Calculated properties

When SrNiZrS3 (Cmcm) is calculated with r²SCAN, the mean atomic volume is 19.4 Å^3/atom.
We ran r²SCAN on wurtz-stannite Cu2MnSiSe4 and found that its mean Cu Bader volume is 15.2 Å3, its mean Mn Bader volume is 15.2 Å3, its mean Si Bader volume is 9.2 Å3 and its mean Se Bader volume is 29.7 Å3.
When Rb2Tl3GaBr6 (C2/m, No. 12) is calculated with r²SCAN+rVV10, the calculated minimum direct band gap is 2.81 eV and the calculated band gap in the presence of spin-orbit coupling is 2.64 eV.
We ran r²SCAN on Mg2In5Bi (Pbam, No. 55) and found that its first-neighbor distance r(Mg–Bi) is 3.19 angstrom, its In–In nearest-neighbor distance is 3.21 angstrom and its first-neighbor distance r(Mg–In) is 3.21 angstrom.
When NiPo2 (P-3m1, No. 164) is calculated with r²SCAN+rVV10, the mean atomic volume is 25.2 Å^3/atom.
We ran r²SCAN shifted to the HSE06 gap on Ba3GeO5 (R3m, No. 160) and found that its ordinary-ray index of refraction at a wavelength of 589 nm is 1.84 and its refractive index along the c axis at 589 nm is 1.83. When Ba3GeO5 (tetragonal) is measured, the refractive index is 1.91 (at 589 nm, greatest principal value).
We ran r²SCAN+U on AgCu3Co4O12 (Im-3) and found that its bare intraband plasma frequency ħω_p is 1.62 eV, its lowest plasmon energy is 8.29 eV, its solar absorptance at zero transmittance is 68 %, its T_vis of a 10 nm film is 41 % and its absorptive part ε2 of the interband dielectric function averaged from 800 to 2500 nm is 4.5.
We ran r²SCAN+rVV10 on Tl3VSe4 (I-43m) and found that its Vzz(Tl) is -12.8 ×10²¹ V/m², its ηQ(Tl) is 0.00, its Vzz(V) is 0.00 ×10²¹ V/m², its Vzz(Se) is -4.84 ×10²¹ V/m² and its ηQ(Se) is 0.00.
When Na2MnAlS4 (I-4, No. 82) is calculated with r²SCAN, the mean Na Bader volume is 10.0 Å3, the mean Mn Bader volume is 12.7 Å3, the mean Al Bader volume is 5.2 Å3 and the mean S Bader volume is 33.6 Å3.
When Zr4SiC2S (P-6m2) is calculated with r²SCAN, the mean atomic volume is 15.9 Å^3/atom.
When Zr5NbZn4 (P4/mmm) is calculated with r²SCAN, the maximum ρλ over the transport axes is 36.2 ×10⁻¹⁶ Ω m².
We ran r²SCAN on La2Pt4BiSb3 (P-4m2, No. 115) and found that its mean La Bader volume is 23.3 Å3, its mean Pt Bader volume is 24.7 Å3, its mean Bi Bader volume is 23.5 Å3 and its mean Sb Bader volume is 22.1 Å3.